Simulation summary

Formula & Space group & System & Functional & Remark & Result \\
\hline
monoclinic Cu$_{7}$Pt$_{4}$Li(21-2) surface & P2/m & - & r2SCAN meta-GGA & on (21−2), O next to Cu, Li and Pt, H to Pt & dissociative chemisorption energy of H$_{2}$O with fragments on neighbouring sites at the r²SCAN level -1.04 eV \\
tetragonal ZnRu$_{4}$Si$_{3}$(112) surface & P4/mmm & - & r2SCAN meta-GGA & - & E$_{vac}$ − E$_{F}$ 4.8 eV \\
Ba5Ta4O15 & C2/m & - & HSE06 hybrid DFT & - & mass per unit volume 7.77 g/cm3; ΔE vs. competing phases 37 meV per atom \\
hexagonal Nb$_{3}$C$_{2}$As(0001) surface & P6$_{3}$/mmc & - & r2SCAN meta-GGA & on (0001), O next to Nb, H to As and Nb & dissociative chemisorption energy of H$_{2}$O with fragments on neighbouring sites at the r²SCAN level -1.22 eV \\
Mg3Cu2 & P4/mbm & - & r2SCAN meta-GGA & - & bulk modulus B$_{0}$ 65 GPa \\
monoclinic Ca$_{4}$SrO$_{5}$ & C2/m & - & r2SCAN meta-GGA & - & bulk modulus B$_{0}$ 110 GPa \\
orthorhombic Au$_{2}$KCs & Pmmn & - & r2SCAN+rVV10 & - & bulk modulus B$_{0}$ 19 GPa \\
trigonal Ta$_{7}$Ba$_{8}$O$_{24}$ & P-3m1 & - & r2SCAN meta-GGA & - & ΔE$_{f}$ -3.3 eV/atom \\
orthorhombic Al$_{3}$W$_{2}$Si & C222$_{1}$ & - & r2SCAN meta-GGA & - & volume 15 Å3/atom \\
tetragonal Sn$_{2}$Mn$_{6}$C$_{3}$ & P4$_{2}$/m & - & r2SCAN meta-GGA & - & ΔE$_{f}$ 0.0 eV/atom \\
L12 Al$_{3}$Lu & Pm-3m & - & r2SCAN meta-GGA & - & volume 18 Å3/atom \\
W2O5 & C2/c & - & r2SCAN meta-GGA & - & mass per unit volume 9.10 g/cm3; ΔE vs. competing phases 71 meV per atom; cohesive energy (E$_{coh}$) 6.48 eV/atom; density of states at the Fermi energy 0.38 per eV per atom \\
orthorhombic AlPd$_{2}$Sr$_{2}$ & Fdd2 & - & r2SCAN meta-GGA & - & net magnetization 0.0 μB per atom \\
Y$_{2}$C electride(0001) surface & R-3m & - & r2SCAN+rVV10 & - & surface energy γ 1.0 J/m^2 \\
orthorhombic Mg$_{25}$Te$_{2}$S$_{23}$ & Immm & - & r2SCAN meta-GGA & - & mass per unit volume 2.90 g/cm3; cohesive energy (E$_{coh}$) 3.89 eV/atom \\
trigonal Zr$_{11}$C$_{10}$O$_{2}$ & P-3m1 & - & r2SCAN meta-GGA & - & ΔE$_{f}$ -1.3 eV/atom \\
Sc3HfTaSnB8Sb & P3m1 & - & r2SCAN meta-GGA & - & ΔE$_{f}$ -0.8 eV/atom \\
LiMgAsO4 & Pnma & - & r2SCAN+U & - & mass per unit volume 3.75 g/cm3 \\
cubic Pt$_{9}$Rh$_{3}$Mg$_{4}$ & Pm-3m & carbon interstitial (C$_\text{i}$) & r2SCAN meta-GGA & - & binding energy E$_{b}$ of one inserted C atom 0.97 eV; ΔV on adding one C atom 6.9 Å³; M$_{tot}$(host cell + one C atom) − M$_{tot}$(host cell) 0.00 Bohr magnetons \\
RhPtSb & Pnma & (100) surface & r2SCAN meta-GGA & - & surface energy γ 1.2 J/m^2 \\
Sc4Co3Cd3 & P4/mmm & - & r2SCAN meta-GGA & - & mass per unit volume 6.43 g/cm3; ΔE vs. competing phases 31 meV per atom; cohesive energy (E$_{coh}$) 3.63 eV/atom; density of states at the Fermi energy 0.22 per eV per atom \\
orthorhombic InScTe$_{3}$ & Pnma & - & r2SCAN meta-GGA & - & volume 35 Å3/atom \\
tetragonal NbTa$_{2}$Te$_{2}$ & I4/mmm & - & r2SCAN+rVV10 & - & net magnetization 0.0 μB per atom \\
ErCuZn2O4 & P-3m1 & - & HSE06 hybrid DFT & 4f levels left out & calculated smallest valence-to-conduction band separation at the same k-point 3.53 eV \\
monoclinic ScMg$_{2}$SbN$_{4}$ & P2/c & - & HSE06 hybrid DFT & - & calculated energy gap 3.6 eV \\
orthorhombic Al$_{5}$LiSb$_{5}$I & Pmn2$_{1}$ & - & r2SCAN+rVV10 & - & bulk modulus B$_{0}$ 44 GPa \\
orthorhombic Cu$_{2}$NiCaSr$_{2}$(041) surface & Cmcm & NSP calculation & r2SCAN meta-GGA & - & E$_{vac}$ − E$_{F}$ 2.5 eV \\
Ni3Sn2 & Pnma & - & r2SCAN meta-GGA & - & mass per unit volume 9.25 g/cm3; ΔE vs. competing phases -15 meV per atom; cohesive energy (E$_{coh}$) 4.31 eV/atom; density of states at the Fermi energy 0.58 per eV per atom \\
tetragonal Mo$_{2}$W$_{3}$Ta$_{2}$As$_{2}$ & I4/mmm & - & a learned potential, on slabs that it relaxed and DFT didn't & - & ⟨γ⟩_Wulff (MLIP-relaxed slabs, not DFT-relaxed) 1.23 J/m^2; relative area of the predominant {hkl} family on the equilibrium crystal shape (ECS), from MLIP-optimized slabs without DFT reoptimization 68 %; Wulff shape flatness (MLIP-relaxed slabs, no DFT relaxation) 4.08; Wulff shape elongation (MLIP-relaxed slabs, no DFT relaxation) 1; sphericity of the equilibrium crystal shape from slabs relaxed with a machine-learning potential rather than DFT 0.66 \\
cubic SnGeClF$_{3}$ & P2$_{1}$3 & - & HSE06 hybrid DFT & - & calculated energy gap 4.8 eV \\
trigonal Ta$_{6}$CN$_{2}$ & P-31m & - & DFT (PBEsol) & - & bulk modulus B$_{0}$ 298 GPa \\
RbMgPO4 & Pnma & no spin & r2SCAN meta-GGA & - & volume 16 Å3/atom \\